RPBE//r2SCAN+rVV10 gives the reaction O-H* + Sn(NMe2)4 → O-Sn(NMe2)3* + HNMe2 (first ligand exchange) on germanium (100)-(2×1) surface passivated with one OH and one H per dimer, OH groups in a line on one side of the dimer row (1.28 nm² cell) (remark: r2SCAN+rVV10 missed its lab check on barriers) an activation barrier (from the adsorbed state) of 0.22 eV, a transition-state energy (relative to the separated reactants) of 0.77 eV, a reverse barrier (from the adsorbed products) of 0.28 eV and an overall barrier (largest rise from any state to a later one, desorption included) of 0.77 eV. binary-encounter-Bethe (BEB) theory on Hartree-Fock orbitals with an ωB97M-V threshold predicts that gaseous CoF(OH) (name: fluoro(hydroxo)cobalt) (remark: not checked against measurements; its ionization threshold is unsure) has an electron-impact ionization rate coefficient (Maxwellian electrons, kT = 2 eV) of 4.3e-17 m³/s, an electron-impact ionization rate coefficient (Maxwellian electrons, kT = 3 eV) of 4.8e-16 m³/s and an electron-impact ionization rate coefficient (Maxwellian electrons, kT = 5 eV) of 4.2e-15 m³/s. BEEF-vdW + harmonic transition-state theory on rescaled rev-vdW-DF2 geometries and vibrations gives O diffusion from a deeper to a shallower site at Co/Si-terminated CoSi(100) (the most weakly bound atom of an adsorbed layer of 5.1 O atoms/nm² (4 per cell), with the others left on the surface, from its most stable site up to 2.15 Å deep to that on the surface) (remark: not checked against measurements; rough, as the saddle is mainly a motion of other atoms; the saddle leads to a state with another adatom moved) a log10 of the rate constant in s⁻¹ (200 °C) of 11.6, a log10 of the rate constant in s⁻¹ (300 °C) of 11.8 and a log10 of the rate constant in s⁻¹ (400 °C) of 12.0. harmonic transition-state theory on rev-vdW-DF2 predicts that HCHO(a) → HCO(a) + H(a) on the Mo(110) surface with a preadsorbed oxygen density of 10.7 atoms/nm² (1.12 nm² cell) (remark: this method missed its lab check on clean surfaces' barriers; the layer has a lower arrangement that the search missed) has a log10 of the forward rate constant in s⁻¹ (200 °C) of 5.2, a log10 of the forward rate constant in s⁻¹ (300 °C) of 6.6 and a log10 of the forward rate constant in s⁻¹ (400 °C) of 7.6. HSE06-D3(BJ)//r2SCAN+rVV10 gives the reaction Si-O-H* + AlMe3 → Si-O-AlMe2* + CH4 (next cycle's ligand exchange; following O-H* + SiCl4 → O-SiCl3* + HCl and then O-SiCl3* + H2O → O-SiCl2(OH)* + HCl and then O-SiCl2(OH)* + H2O → O-SiCl(OH)2* + HCl and then O-SiCl(OH)2* + H2O → O-Si(OH)3* + HCl; the grafted Si is bonded to one O of the surface) on hydroxylated α-cristobalite SiO2(101) (single silanols, 4.9 OH/nm²) (1.63 nm² cell) a calculated gap of the thin slab with its surface states (before the step) of 7.65 eV, a highest occupied level of the slab (before the step, relative to vacuum) of -8.90 eV, a lowest unoccupied level of the slab (before the step, relative to vacuum) of -1.25 eV, a calculated gap of the thin slab with its surface states (at the transition state) of 5.80 eV, a calculated gap of the thin slab with its surface states (after the step, with any gaseous product gone) of 5.72 eV and a highest occupied level of the slab (after the step, with any gaseous product gone, relative to vacuum) of -7.26 eV. TASK on r2SCAN geometries predicts that InN (P63mc) with Te on 1.39% of the N sites (4.5×10²⁰ cm⁻³) (periodic array of neutral dopants, at the undoped r2SCAN lattice, no spin-orbit coupling) (remark: the same calculation in HSE06 missed its lab check) has a calculated change in the band gap on doping (between the host-like band edges) of -0.011 eV. r²SCAN predicts that the vacancy-Al pair (V_Zn–Al_Ga) in monoclinic indium gallium zinc oxide InGaZnO4 (space group P2/m) (with its cations ordered, net spin 0 μB at charge 0 and 1 μB at charge -1, in a metastable form at charge 0) (remark: one charge is never the lowest (negative U); may be a broken-symmetry spin state; this method missed its lab check) has a transition level above valence band (0/-1) of 0.09 eV and a transition level below conduction band (0/-1) of 1.70 eV. LAK on r2SCAN geometries predicts that diamond:As (Fd-3m host, 0.781% As occupancy of the C sites, 1.4×10²¹ dopants per cm³) (periodic array of neutral dopants, at the undoped r2SCAN lattice, no spin-orbit coupling) (remark: not checked against measurements) has a shift on doping of the lowest level into which the conduction band edge splits of -0.210 eV, a spectral weight of the lowest level into which the conduction band edge splits of 53 %, a shift on doping of the second-lowest level into which the conduction band edge splits of -0.057 eV and a spectral weight of the second-lowest level into which the conduction band edge splits of 44 %. G₀W₀@r2SCAN + r2SCAN relaxation energies predicts that an interstitial Ar atom (Ar_i) in zeta-Nb2O5 (remark: a lower state may be missing; the carriers may be the host's own; the host's gap is unsure; the carriers probably lie mostly on the host's atoms; the guest may have taken a host atom's site; not converged with the cell's size; not checked against measurements) has a transition level above valence band (+4/+3) of 0.66 eV, a transition level above valence band (+3/+2) of 1.20 eV and a transition level above valence band (+2/0) of 1.85 eV. r2SCAN+rVV10 predicts that polar orthorhombic (Pca21) HfO2 with La on 12.5% of the cation sites and Mo on 6.25% of the cation sites (stress-free, one quasi-random Hf26La4Mo2O64 cell, single domain, axis 1 the long one and 3 along the polarization as counted from fluorite) (remark: not checked against measurements) has an elastic constant C44 of 77 GPa, an elastic constant C55 of 64 GPa and an elastic constant C66 of 99 GPa. HSE06-D3(BJ)//r2SCAN+rVV10 gives the reaction O-H* + SnEt4 → O-SnEt3* + C2H6 (first ligand exchange) on hydroxylated rutile SnO2(110), with 4.7 terminal OH and 4.7 bridging OH per nm² (1.29 nm² cell) (remark: not checked against measurements; sensitive to the slab's thickness) an adsorption energy before reaction (negative if bound) of -0.79 eV and a reaction energy (from the separated reactants to the separated products, at the best site found) of -1.41 eV. B2GP-PLYP-D3(BJ)//ωB97X-D3(BJ) gives the gas-phase dissociative electron attachment e⁻ + NbF4(OiPr) → NbF4 + OiPr⁻ (remark: not checked against measurements) a thermochemical threshold energy at 0 K of 2.44 eV. PBEsol gives non-polar orthorhombic (Pbcn) HfO2 with Al on 6.25% of the cation sites and Nb on 6.25% of the cation sites (clamped to the polar phase's (001) plane at 0% biaxial strain, in its own lowest orientation, one quasi-random Hf28Al2Nb2O64 cell) (remark: not checked against measurements) an energy relative to the polar Pca21 film of 55.0 meV per formula unit. DLPNO-CCSD(T)/CBS//B3LYP-D4 plus ωB97M-V/SMD solvation predicts that Si–C bond cleavage by HF in the low-k organosilicate cluster model Si(OH)3-CH3 in aqueous solution (1 further explicit water, etchant at 1 mol/L, associative path) (remark: this method missed its lab check) has a Gibbs energy of the reactant complex relative to the separated reactants (25 °C) of 22.4 kJ/mol, a Gibbs energy of the first transition state relative to the separated reactants (Si-F forms, 25 °C) of 172.8 kJ/mol, a Gibbs energy of the intermediate relative to the separated reactants (adduct, 25 °C) of 147.0 kJ/mol, a Gibbs energy of the second transition state relative to the separated reactants (Si-C breaks and H transfer, 25 °C) of 175.4 kJ/mol and a Gibbs energy of the product complex relative to the separated reactants (25 °C) of -95.4 kJ/mol. r2SCAN on r2SCAN+rVV10 geometries predicts that a surface Cu atom (bonded to 9 Cu, and to Cl of the adsorbate; 0.1 Å above the adsorbate-free surface's top heavy atom; one of 3 alike) beside intact adsorbed Al2Cl6 on clean Cu(111) (coverage 1.14 per nm²) (remark: partly dissociated, with a bond stretched by over 18%; at best metastable, as a reacted form is lower) has a Bader charge of Cu (ground state) of 0.09 e, a Bader charge of Cu (with the core hole, counting its charge) of 0.58 e and a range of the initial-state Cu 2p3/2 shifts over the like atoms (highest less lowest) of 0.10 eV. PBE0-D3(BJ)/SMD//B3LYP-D4 predicts that aqueous Zr-O scission with H2O2 as the etching species (no O-O cleavage, Zr(OH)2F-OZr(OH)3 cluster for ZrO2) (3 further explicit waters, etchant at 1 mol/L, a path on which the metal first binds the new group) (remark: this method missed its lab check; the metal has fewer neighbors than in many solids, so may react far more easily than its film; the metal may hold too few waters; ωB97M-V's barriers on metals are below measured ones; forms with a further bridge, which can be much lower, were left out) has a Gibbs energy barrier at 25 °C (largest rise from the reactants or any minimum reached first) of 46.6 kJ/mol and a log10 of the Eyring rate per bond in s⁻¹ (25 °C, 1 mol/L of etchant) of 4.6. r2SCAN on HSE06 geometries predicts that the Li-Li pair (Li_Zn–Li_Zn) in zinc oxide ZnO (charge -1, spin 1/2, about C1 symmetry, nucleus: Zn with 4 O at 1.93 to 1.99 Å, 3.55 Å from the atom with the most spin) has a quadrupole coupling eQVzz/h of ⁶⁷Zn of -8.82 MHz and a net spin on the atom (in its Voronoi cell) of 0.001 electrons. r²SCAN predicts that an extra Ge atom in amorphous SiOₓ with x = 1.5 (charge 0, mean over cells) (remark: not checked against measurements; the glass is a bond-switching model; an electronic state is unsure) has a barrier to migrate 10 Å from its lowest site of 2.44 eV. LAK on r2SCAN geometries gives a metal with a share of the trapped electrons at an O vacancy holding one H (charge -1; with two electrons trapped on metals) in amorphous InGaZnO_x (In/Ga/Zn molar ratio 5/1/6) (remark: such values missed their lab check, which had only other elements; a learned potential made the glass; most sites may ionize in a larger cell; some sites aren't minima in HSE06; some sites include a lasting rearrangement of the glass; most sites are probably less stable than at charge +1) a size of the quadrupole coupling C_Q of ¹¹⁵In (mean over the 11 sites where it's bonded to 4 O) of 243 MHz. rev-vdW-DF2 on r2SCAN+rVV10 geometries predicts that the reaction Ge-Se + NH3 → Ge-NH2 + H-Se of one molecule with one Ge-Se bond in vitreous GeSe2 (mean over 3 typical bonds) (remark: the same calculation in r2SCAN+rVV10 missed its lab check on reaction energies; a learned potential made the glass) has a reaction energy (from the free gas and the empty glass, negative if favourable) of 0.82 eV. rev-vdW-DF2 predicts that an ordered monolayer of the alkyne C6H10 (Si-H* + R-C≡CH → Si-CH=CHR*, R = butyl) on H–Si(110) (one H on each surface Si) (4.79 molecules per nm², 2 per cell) (remark: this kind of calculation missed its lab check; such tilts were far too large) has a mean tilt of the tails from the surface normal of 30 degrees. r2SCAN+rVV10 on rev-vdW-DF2 geometries predicts that an ordered monolayer of the phosphonic acid C12H24F3O3P (R-PO(OH)2 → RPO3H* + ½ H2, R = 12,12,12-trifluorododecyl) on bare Rh(111) (4.6 molecules per nm², 2 per cell) (remark: this kind of calculation missed its lab check; such changes were mostly too negative) has a change in work function on coating of -0.08 eV. r²SCAN predicts that S substituting for Si at the coincidence interface of tetragonal MoSi2(110) with Ti-terminated TiN(111) (substituting for Si 0.5 Å from the interface plane, one solute atom per 0.71 nm², matched at 4:9 surface cells, rotated by 0.1°, TiN strained by 0.9% and 0.6%) (remark: not checked against measurements; an idealized interface, with no sites tried inside the TiN) has a segregation energy from a substitutional site in bulk MoSi2 (negative if bound) of -0.82 eV. r2SCAN-D4/SMD//B3LYP-D4 gives the aqueous GeH(SiH3)2-SiH3 + HF + H3O⁺ reaction (Ge–Si cleavage, SiGe cluster model) (3 further explicit waters, etchant at 1 mol/L, its parts already together, dissociative path) (remark: this method missed its lab check) a Gibbs energy of the reactant complex relative to the separated reactants (25 °C) of 33.6 kJ/mol, a Gibbs energy of the first transition state relative to the separated reactants (Ge-Si breaks and 2 H transfers, 25 °C) of 180.4 kJ/mol, a Gibbs energy of the intermediate relative to the separated reactants (with the bond broken and nothing in its place, 25 °C) of 152.0 kJ/mol, a Gibbs energy of the second transition state relative to the separated reactants (Ge-F forms, 25 °C) of 156.9 kJ/mol and a Gibbs energy of the product complex relative to the separated reactants (25 °C) of 39.1 kJ/mol. rev-vdW-DF2 with HSE06 band edges gives Mo-site Sr (Sr_Mo) in 2H-MoSe2 (with the pure elements as reservoirs) (remark: not converged with the cell's size; not checked against measurements) a formation energy with Fermi level in mid gap of 2.54 eV and a most stable charge with Fermi level in mid gap of -1 e. RPBE gives Co in place of W at the coincidence heterointerface of tetragonal WSi2(110) and Si-terminated zinc-blende (3C) SiC(111) (one solute atom per 0.71 nm², matched at 4:9 surface cells, rotated by 0.2°, SiC strained by -1.7% and -2.5%) (remark: the same calculation in r2SCAN missed its lab check; an idealized interface, with no sites tried inside the SiC) a Rice-Wang change in the work of separation per solute atom (negative if embrittling) (solute on the WSi2 fracture surface) of -0.80 eV. r2SCAN on r2SCAN+rVV10 geometries predicts that intact adsorbed InCl3 on (0001) surface of ruthenium with every fcc hollow occupied by one hydrogen atom (coverage 0.99 per nm²) has a work function with the adsorbate of 6.37 eV. TASK on r2SCAN geometries predicts that InGaZnO4 (R3m) with As on 11.1% of the Zn sites (1.4×10²¹ cm⁻³) (crystal with Ga and Zn in separate layers, periodic array of neutral dopants, at the undoped r2SCAN lattice, site symmetry 1, no spin-orbit coupling) (remark: not checked against measurements; another form is close in energy, and other methods may prefer it) has a Fermi level above the conduction band edge (undoped host with as many electrons in rigid bands) of 1.249 eV and a density of states at the Fermi level (undoped host with as many electrons in rigid bands) of 2.1e+21 per eV per cm³. r2SCAN+rVV10 predicts that ZrCl4/F-terminated TiN(111), the F filling every site of the would-be next N layer (coverage 1.08 per nm², intact) (remark: an idealized termination; at best metastable, as a reacted form is lower in r2SCAN+rVV10) has a shortest nonbonded distance from adsorbate Zr to surface F of 3.37 Å and a largest change in Zr-Cl bond length on adsorption of -0.004 Å. rev-vdW-DF2 on r2SCAN+rVV10 geometries gives one NH3 molecule in borosilicate glass with four B to 15 Si (modelled as Si30B8O72) (at one cell's lowest site, centred 2.19 Å from the nearest atom of the undisturbed glass, closest contact N to B 1.67 Å) (remark: not checked against measurements; the glass is a bond-switching model) a solution energy (from the free gas, negative if bound) of -1.02 eV. HSE06 gives the vacancy-Li pair (V_N–Li_Al) in aluminum nitride AlN (charge 0, spin 1/2, about Cs symmetry, nucleus: Al with 4 N at 1.88 to 1.91 Å, 3.0 Å from the atom with the most spin, mean of 2 alike) a quadrupole coupling eQVzz/h of ²⁷Al of -2.51 MHz, a field-gradient asymmetry η of 0.78, a net spin on the atom (in its Voronoi cell) of 0.003 electrons, a net s spin on the atom (in its PAW sphere) of 0.001 electrons and a net p spin on the atom (in its PAW sphere) of 0.001 electrons. G0W0@ωB97X-D3(BJ)//ωB97X-D3(BJ) gives gaseous Si(OMe)3(OEt) (name: ethoxytrimethoxysilane) (remark: not checked against measurements) a binding energy of occupied level 14 (counted from the highest, with levels of like energy grouped) of 20.7 eV, a binding energy of occupied level 15 (counted from the highest, with levels of like energy grouped) of 22.5 eV, a binding energy of occupied level 16 (counted from the highest, with levels of like energy grouped) of 24.2 eV, a binding energy of occupied level 17 (counted from the highest, with levels of like energy grouped) of 30.9 eV and a binding energy of occupied level 18 (counted from the highest, with levels of like energy grouped) of 32.0 eV.